DFT results

With EAM (force field), we obtain for PtCu3 (space group Pm-3m) a volume of 12 Å³/atom.